## cesium sodium fluoride CsNa2F3 (space group Immm), (010) slab, 6.9 Å film
SOGGA results
ionization potential (IP): 5.74 eV

## S2TeTl2 (space group Cmc2_1), (110) slab, 5.9 Å film
r2SCAN results
ionization potential (IP): 4.58 eV